CH₃ adsorbed on a Ru(101̄5) slab already carrying 2.4 Me-amd per nm² (1.69 nm² cell, Me-amd: N,N'-dimethylacetamidinate) was studied in RPBE//rev-vdW-DF2 (remark: the same calculation in rev-vdW-DF2 missed its lab check on clean surfaces), where its ΔE_ads (negative for stable adsorption) equals -1.43 eV.
Within RPBE//rev-vdW-DF2, CO adsorbed on Si-terminated NbSi2(10-12) precovered with 11.7 O per nm² (1.53 nm² cell) (remark: the same calculation in rev-vdW-DF2 missed its lab check on clean surfaces; the surface itself rearranges; the layer rearranges into a higher form than its reference, and a lower one may exist; the layer has a lower arrangement that the search missed; may include a further rebuilding of the surface) is found to have a ΔE_ads (negative for stable adsorption) of -0.93 eV and a change in adsorption energy relative to the clean surface (positive = weaker binding) of 0.09 eV.
Cl_ad on the Si-terminated NiSi₂(111) slab already carrying 6.1 I adatoms per nm² (1.15 nm² surface supercell) was studied in rev-vdW-DF2 (remark: this method missed its lab check on clean surfaces), where its ΔE_ads (negative for stable adsorption) equals -3.27 eV and its change in adsorption energy relative to the clean surface (positive = weaker binding) equals 0.31 eV.
NHMe2/Au(111) (bare surface) (associative (non-dissociative) adsorption at 0.86 nm⁻²) was studied in r²SCAN+rVV10 (remark: this method missed its lab check; the real surface's reconstruction is left out), where its binding energy to the surface (negative if bound) equals -1.01 eV.
H2O2 adsorbed on aminated monoclinic HfO2(001), with 3.8 bridging NH2 and 3.8 bridging OH per nm² (coverage 0.95 per nm², intact) was studied in r²SCAN+rVV10 (remark: not checked against measurements; the surface is metastable, as it has a lower form), where its binding energy to the surface (negative if bound) equals -1.11 eV.
atomic N adsorbed on AlN(0001), with three F for every four top Al atoms (coverage 1.00 per nm²) was studied in r²SCAN+rVV10 (remark: not checked against measurements; the slab has an unscreened polarization field; a bond of the surface opens), where its binding energy to the surface (negative if bound) equals -2.51 eV and its adsorption energy using one-half the total energy of free N₂ as the zero equals 2.29 eV.
Within rev-vdW-DF2//r²SCAN+rVV10, acetic acid adsorbed on fluorinated bixbyite In2O3(111), with 10.1 F per nm² (coverage 0.56 per nm², intact) (remark: not checked against measurements; one of several forms of this termination) is found to have a binding energy to the surface (negative if bound) of -1.36 eV.
Within RPBE-D3//r²SCAN+rVV10, GaMe3 adsorbed on GaN(0001), with three F for every four top Ga atoms (associative (non-dissociative) adsorption at 0.95 nm⁻²) (remark: not checked against measurements; the slab has an unscreened polarization field; at best metastable, as a reacted form is lower in r2SCAN+rVV10; a bond of the surface opens) is found to have a binding energy to the surface (negative if bound) of -1.64 eV.
(CH₃)₂NNH₂ on Ir(111) with 2.9 preadsorbed CH₂CHCH₂ per nm² (1.03 nm² surface supercell) was studied in r²SCAN+rVV10//rev-vdW-DF2 (remark: the same calculation in rev-vdW-DF2 missed its lab check on clean surfaces), where its ΔE_ads (negative for stable adsorption) equals -1.37 eV and its change in adsorption energy relative to the clean surface (positive = weaker binding) equals 0.82 eV.
Within r²SCAN+rVV10, methanol on clean Re(0001) (associative (non-dissociative) adsorption at 0.95 nm⁻²) (remark: this method missed its lab check) is found to have a binding energy to the surface (negative if bound) of -0.89 eV.
Within RPBE-D3//r²SCAN+rVV10, zinc-blende ZnS(110) with one H₂S per top-layer Zn, one in three split into SH and H, with adsorbed O₃ (associative (non-dissociative) adsorption at 0.82 nm⁻²) (remark: not checked against measurements; at best metastable, as a reacted form is lower in r2SCAN+rVV10) is found to have a binding energy to the surface (negative if bound) of -0.33 eV.
Within r²SCAN+rVV10//rev-vdW-DF2, MoOBr adsorbed on Si-terminated Mo3Si(110) precovered with 11.8 O per nm² (1.35 nm² cell) (remark: the same calculation in rev-vdW-DF2 missed its lab check on clean surfaces; the surface itself rearranges; the layer rearranges into a higher form than its reference, and a lower one may exist; the layer has a lower arrangement that the search missed) is found to have a ΔE_ads (negative for stable adsorption) of -4.85 eV and a change in adsorption energy relative to the clean surface (positive = weaker binding) of 0.31 eV.
clean In₀.₅Ga₀.₅As(110) with adsorbed CO₂ (associative (non-dissociative) adsorption at 0.69 nm⁻²) was studied in RPBE-D3//r²SCAN+rVV10 (remark: the same calculation in r2SCAN+rVV10 missed its lab check; the alloy is an ordered stand-in), where its binding energy to the surface (negative if bound) equals -0.23 eV.
clean GaAs(110) with adsorbed SiH₂I₂ (associative (non-dissociative) adsorption at 0.74 nm⁻²) was studied in RPBE-D3//r²SCAN+rVV10 (remark: the same calculation in r2SCAN+rVV10 missed its lab check; at best metastable, as a reacted form is lower in r2SCAN+rVV10), where its binding energy to the surface (negative if bound) equals -0.75 eV.
Within HSE06-D3//r²SCAN+rVV10, adsorbed NH₂ on Ge(111):Cl with every surface Ge site bearing one Cl (associative (non-dissociative) adsorption at 0.80 nm⁻²) (remark: not checked against measurements; distant slab atoms move, so it may depend on the cell's size) is found to have a binding energy to the surface (negative if bound) of -0.91 eV.
RuH₂(PF₃)₄* on Al-terminated RuAl(100) precovered with 14.9 Al*/nm² (1.61 nm² surface supercell) was studied in r²SCAN+rVV10//rev-vdW-DF2 (remark: the same calculation in rev-vdW-DF2 missed its lab check on clean surfaces; the layer is metastable), where its ΔE_ads (negative for stable adsorption) equals -0.67 eV.
Within optB88-vdW//rev-vdW-DF2, CH3CH(CH3)OH adsorbed on Mo(110) precovered with 10.7 CO per nm² (1.12 nm² cell) (remark: the same calculation in rev-vdW-DF2 missed its lab check on clean surfaces) is found to have a ΔE_ads (negative for stable adsorption) of -0.36 eV.
N₂H₄ on hydroxylated β-Ga₂O₃(010) with 5.8 nm⁻² terminal and 5.8 nm⁻² bridging OH (associative (non-dissociative) adsorption at 0.73 nm⁻²) was studied in RPBE-D3//r²SCAN+rVV10 (remark: not checked against measurements), where its binding energy to the surface (negative if bound) equals -1.37 eV.
Si₂H₆ adsorbed on the Si-terminated (112) surface of tetragonal WSi₂ precovered with Si at 14.5 nm⁻² (1.24 nm² surface supercell) was studied in optB88-vdW//rev-vdW-DF2 (remark: the same calculation in rev-vdW-DF2 missed its lab check on clean surfaces; the surface itself rearranges; the layer rearranges into a lower form than its reference; an adsorbed state may be short-lived; the search may have missed a lower arrangement of the layer), where its ΔE_ads (negative for stable adsorption) equals -0.74 eV and its change in adsorption energy relative to the clean surface (positive = weaker binding) equals -0.27 eV.
Within rev-vdW-DF2//r²SCAN+rVV10, Ti(NMe2)4 adsorbed on bare rutile SnO2(110) (associative (non-dissociative) adsorption at 0.78 nm⁻²) (remark: not checked against measurements; depends on the slab's thickness; at best metastable, as a reacted form is lower in r2SCAN+rVV10) is found to have a binding energy to the surface (negative if bound) of -1.96 eV.
the SiH₄ adsorbate on a tetragonal MoSi₂(112) slab with Si termination and a pre-existing F adlayer of 16.9 atoms nm⁻² (1.24 nm² surface supercell) was studied in optB88-vdW//rev-vdW-DF2 (remark: the same calculation in rev-vdW-DF2 missed its lab check on clean surfaces; the surface itself rearranges; the layer has a lower arrangement that the search missed; may include a further rebuilding of the surface), where its ΔE_ads (negative for stable adsorption) equals -0.32 eV and its change in adsorption energy relative to the clean surface (positive = weaker binding) equals -0.05 eV.
SiH(NMe2)3 adsorbed on a free monolayer of WSe2 (coverage 0.66 per nm², intact) was studied in RPBE-D3//r²SCAN+rVV10 (remark: not checked against measurements), where its binding energy to the surface (negative if bound) equals -0.73 eV.
Zr(NMe2)4 adsorbed on α-cristobalite SiO2(101) with 4.9 F per nm² (associative (non-dissociative) adsorption at 0.61 nm⁻²) was studied in ωB97M-V//r²SCAN+rVV10 (remark: not checked against measurements; at best metastable, as a reacted form is lower in r2SCAN+rVV10), where its binding energy to the surface (negative if bound) equals -1.00 eV.
Within r²SCAN+rVV10, clean TaC(100) with adsorbed OH (associative (non-dissociative) adsorption at 0.78 nm⁻²) (remark: this method missed its lab check) is found to have a binding energy to the surface (negative if bound) of -4.12 eV.
Within ωB97M-V//r²SCAN+rVV10, acetic acid adsorbed on bare rutile GeO2(110) (associative (non-dissociative) adsorption at 0.93 nm⁻²) (remark: depends on the slab's thickness; at best metastable, as a reacted form is lower in r2SCAN+rVV10) is found to have a binding energy to the surface (negative if bound) of -1.64 eV.
Within r²SCAN+rVV10//rev-vdW-DF2, IrCl(CO)3 adsorbed on Al/Ir-terminated IrAl(110) precovered with 5.9 CH3 per nm² (1.02 nm² cell) (remark: the same calculation in rev-vdW-DF2 missed its lab check on clean surfaces) is found to have a ΔE_ads (negative for stable adsorption) of -3.22 eV.
Within optB88-vdW//rev-vdW-DF2, AlHI₂ on Al/Cu-terminated η2-CuAl(001) (axis setting b < c < a) (remark: the same calculation in rev-vdW-DF2 missed its lab check) is found to have a ΔE_ads (negative for stable adsorption) of -2.36 eV and a formation energy with Al(s), HI(g) and H₂(g) as reference states of -4.00 eV.
Within HSE06-D3//r²SCAN+rVV10, atomic N adsorbed on fluorinated bixbyite Y2O3(111), with 9.3 F per nm² (θ = 0.52 nm⁻²) (remark: not checked against measurements; one of several forms of this termination; a bond of the surface opens) is found to have a binding energy to the surface (negative if bound) of -1.60 eV and an adsorption energy using one-half the total energy of free N₂ as the zero of 3.31 eV.
Within r²SCAN+rVV10, CO2 adsorbed on Si(100)-(2×1), with one NH2 and one H on each dimer, and every NH2 on the same side of the row (coverage 0.85 per nm², intact) (remark: not checked against measurements; at best metastable, as a reacted form is lower in r2SCAN+rVV10) is found to have a binding energy to the surface (negative if bound) of -0.26 eV.
EtSH adsorbed on hydroxylated tetragonal SrTiO3(001), SrO-ended, with 3.3 OH that bridge two Sr and 3.3 lattice OH per nm² (coverage 0.83 per nm², intact) was studied in r²SCAN+rVV10 (remark: not checked against measurements; the real surface's reconstruction is left out; the surface is metastable, as it has a lower form; at best metastable, as a reacted form is lower in r2SCAN+rVV10), where its binding energy to the surface (negative if bound) equals -0.82 eV.
Within RPBE//rev-vdW-DF2, RuF₅ adsorbed on CsCl-type RuSi(110), Ru/Si termination, I precoverage 4.1 nm⁻² (0.97 nm² surface supercell) (remark: the same calculation in rev-vdW-DF2 missed its lab check on clean surfaces; the surface itself rearranges; an adsorbed state may be short-lived; it may split as it lands) is found to have a ΔE_ads (negative for stable adsorption) of -1.08 eV and a change in adsorption energy relative to the clean surface (positive = weaker binding) of 2.09 eV.
Within rev-vdW-DF2, Al(N(CH3)2)3 adsorbed on Al-terminated θ-CuAl2(001) precovered with 3.8 N(CH3)2 per nm² (1.83 nm² cell) (remark: this method missed its lab check on clean surfaces; the surface itself rearranges; the layer rearranges into a higher form than its reference, and a lower one may exist) is found to have a ΔE_ads (negative for stable adsorption) of -0.79 eV and a change in adsorption energy relative to the clean surface (positive = weaker binding) of 1.89 eV.